Calculated properties

crystal; space group; case; method; remark; result
cubic Sc₃Ga; Pm3̄m, #221; -; SevenNet-0 (machine-learned potential); -; wavenumber of the lowest-lying optical phonon at the Brillouin zone centre (negative if imaginary) 92.29 cm-1
monoclinic In₃Ga₃Sb₂P₄; Cm, #8; +1.6% biaxial strain in the (001) plane, other dimensions held; r2SCAN; -; wavenumber of the lowest-lying optical phonon at the Brillouin zone centre (negative if imaginary) 38.66 cm-1
rhombohedral InGa₃P₃Sb; R3m, #160; -; r2SCAN; -; wavenumber of the lowest-lying optical phonon at the Brillouin zone centre (negative if imaginary) 45.91 cm-1
Mg2Hg2Se3Te; P3m1; -; SevenNet-l3i5+D3(BJ) (machine-learned potential); -; wavenumber of the lowest-lying optical phonon at the Brillouin zone centre (negative if imaginary) 17.60 cm-1
tetragonal Sc₂Rh₄Cu₂B; I4/mmm, #139; -; SevenNet-0 (machine-learned potential); -; wavenumber of the lowest-lying optical phonon at the Brillouin zone centre (negative if imaginary) 55.72 cm-1
rhombohedral CaHfO₃; R3̄, #148; -; r2SCAN; -; "wavenumber of the lowest-lying optical phonon at the Brillouin zone centre (negative if imaginary) 124.1 cm-1; average high-frequency dielectric constant 3.693; n_avg (long-wavelength limit, mean over directions) 1.922; birefringence n∥ − n⊥ relative to the optic axis -0.106"
Hg3Zn4Te7; I-4m2; -; r2SCAN; -; "wavenumber of the lowest-lying optical phonon at the Brillouin zone centre (negative if imaginary) 20.21 cm-1; orientation-averaged phonon thermal conductivity at 300 K 1.732 W/(m·K); lattice thermal conductivity κ⊥ (normal to c) at 300 K 2.071 W/(m·K); isotropic average of the lattice thermal conductivity tensor at 300 K in the absence of isotopic disorder 1.749 W/(m·K)"
CdHgZn2Se4; Cm; -; HSE06; -; wavenumber of the lowest-lying optical phonon at the Brillouin zone centre (negative if imaginary) 28.79 cm-1
tetragonal Sc₂ZrGaC; P4/mmm, #123; on the lattice of Sc2TiGaC; BEEF-vdW; -; wavenumber of the lowest-lying optical phonon at the Brillouin zone centre (negative if imaginary) 135.1 cm-1
tetragonal Ta₂Si₃C₄Ge; I4̄m2, #119; -; HSE06; -; wavenumber of the lowest-lying optical phonon at the Brillouin zone centre (negative if imaginary) 61.38 cm-1
orthorhombic Sn₂Cl₃Br; Cmcm, #63; -; rVV10; -; wavenumber of the lowest-lying optical phonon at the Brillouin zone centre (negative if imaginary) 10.79 cm-1
cubic CuGeSb; P2₁3, #198; -; HSE06; -; wavenumber of the lowest-lying optical phonon at the Brillouin zone centre (negative if imaginary) 29.71 cm-1
Ba3Au2Hg2As4; P-3m1; -; PBEsol; -; wavenumber of the lowest-lying optical phonon at the Brillouin zone centre (negative if imaginary) 20.63 cm-1
orthorhombic Ti₃O; Cmmm, #65; -; MACE-MPA-0 (machine-learned potential); -; wavenumber of the lowest-lying optical phonon at the Brillouin zone centre (negative if imaginary) 72.06 cm-1
In3AuAs4; I-42m; -; r2SCAN; -; wavenumber of the lowest-lying optical phonon at the Brillouin zone centre (negative if imaginary) 44.52 cm-1
tetragonal CsKTe; P4₂/mmc, #131; -; SG4; -; "wavenumber of the lowest-lying optical phonon at the Brillouin zone centre (negative if imaginary) 39.43 cm-1; average high-frequency dielectric constant 3.582; n_avg (long-wavelength limit, mean over directions) 1.893"
Hf4Cr; I4/m; on the lattice of Hf4W; r2SCAN; -; wavenumber of the lowest-lying optical phonon at the Brillouin zone centre (negative if imaginary) 24.83 cm-1
B2 RhIn; -; -1.6% biaxial strain in the (110) plane; LDA; -; wavenumber of the lowest-lying optical phonon at the Brillouin zone centre (negative if imaginary) 173.8 cm-1
SnCSi6; P-42m; -; LDA; -; wavenumber of the lowest-lying optical phonon at the Brillouin zone centre (negative if imaginary) 65.49 cm-1
rhombohedral Nb₂Ni₃Co; R3̄m, #166; at 5 GPa; PET-MAD-S 1.6 (machine-learned potential); -; wavenumber of the lowest-lying optical phonon at the Brillouin zone centre (negative if imaginary) 22.43 cm-1
monoclinic Cu₂CdSiSe₂Te₂; C2, #5; -; LDA; -; wavenumber of the lowest-lying optical phonon at the Brillouin zone centre (negative if imaginary) 46.70 cm-1
KTaAs2; I-42d; -; PET-OMat-S (machine-learned potential); -; wavenumber of the lowest-lying optical phonon at the Brillouin zone centre (negative if imaginary) 28.82 cm-1
cubic CdLa₃O; Pm3̄m, #221; +2% uniaxial strain along [110]; HSE06; -; wavenumber of the lowest-lying optical phonon at the Brillouin zone centre (negative if imaginary) 71.62 cm-1
cubic Cu₃AsS₄; P4̄3m, #215; -; r2SCAN; doubtful; wavenumber of the lowest-lying optical phonon at the Brillouin zone centre (negative if imaginary) 79.03 cm-1
monoclinic PbCdSn₂S₄; P2/m, #10; -; MACE-MPA-0 (machine-learned potential); -; wavenumber of the lowest-lying optical phonon at the Brillouin zone centre (negative if imaginary) 24.99 cm-1
AuInO2; R-3m; -; HSE06; -; wavenumber of the lowest-lying optical phonon at the Brillouin zone centre (negative if imaginary) 98.60 cm-1
monoclinic Zn₆S₅Te; Cm, #8; +1% uniaxial strain along [010]; PET-OMat-S (machine-learned potential); -; wavenumber of the lowest-lying optical phonon at the Brillouin zone centre (negative if imaginary) 44.61 cm-1
HfTa3Rh4; Cm; -; PBEsol; -; wavenumber of the lowest-lying optical phonon at the Brillouin zone centre (negative if imaginary) 73.25 cm-1
tetragonal LiCu₂VSe₄; P4̄2m, #111; -; BLYP; -; wavenumber of the lowest-lying optical phonon at the Brillouin zone centre (negative if imaginary) 63.14 cm-1
monoclinic PbCl₂; P2₁/m, #11; +0.5% biaxial strain in the (100) plane; PBEsol; -; wavenumber of the lowest-lying optical phonon at the Brillouin zone centre (negative if imaginary) 40.45 cm-1
MgVCl6; R-3; -; MACE-MPA-0 (machine-learned potential); -; wavenumber of the lowest-lying optical phonon at the Brillouin zone centre (negative if imaginary) 82.71 cm-1
tetragonal FePt₂Ni; P4/mmm, #123; -2.25% uniaxial strain along [001], other dimensions held; EAM (force field); -; wavenumber of the lowest-lying optical phonon at the Brillouin zone centre (negative if imaginary) 104.5 cm-1